{"compound": "HfZr2Pd", "space_group": "#123", "method": "HSE", "remark": "doubtful", "average vF [10⁵ m/s]": 3.596}
{"compound": "SrMgCuGa", "space_group": "#160", "method": "HSE12", "remark": "doubtful", "average vF [10⁵ m/s]": 6.146}
{"compound": "Zr3Mg", "space_group": "#47", "method": "HSE", "remark": "doubtful", "average vF [10⁵ m/s]": 2.405}
{"compound": "Y2NiMg", "space_group": "#123", "system": "constrained to the Y2NiZn lattice", "method": "GGA-PBEsol", "remark": "doubtful", "average vF [10⁵ m/s]": 3.808}
{"compound": "CsCl-type MnPd", "system": "ε_biax = +2.4% in the (001) plane", "method": "GGA-PBEsol", "remark": "not the ground state; doubtful", "average vF [10⁵ m/s]": 5.734, "ΔE vs. the undeformed cell [meV atom⁻¹]": -3.837}
{"compound": "AuPd", "space_group": "I41/amd", "method": "LDA (VWN)", "remark": "doubtful", "average vF [10⁵ m/s]": 2.998}
{"compound": "Ca2PtAu", "space_group": "#123", "method": "HSE", "average vF [10⁵ m/s]": 8.151, "Hill shear modulus [GPa]": 25.32, "Hill Young's modulus EH [GPa]": 66.39, "elastic stiffness constant C11 [GPa]": 86.54, "elastic stiffness constant C12 [GPa]": 47.48, "elastic stiffness constant C13 [GPa]": 44.05}
{"compound": "Y2InGa", "space_group": "#38", "method": "MS1", "remark": "doubtful", "average vF [10⁵ m/s]": 3.123}
{"compound": "SrGa2Bi", "space_group": "P4/mmm", "system": "on the lattice of SrSn2Bi", "method": "WC", "remark": "doubtful", "average vF [10⁵ m/s]": 5.849}
{"compound": "SrZn2In", "space_group": "#216", "method": "HISS", "remark": "doubtful", "average vF [10⁵ m/s]": 10.46}
{"compound": "Ir3Ru", "space_group": "#221", "method": "GGA-PBEsol", "remark": "doubtful", "average vF [10⁵ m/s]": 6.519}
{"compound": "AuCu", "space_group": "Pm-3m", "method": "r²SCAN", "remark": "doubtful", "average vF [10⁵ m/s]": 11.27}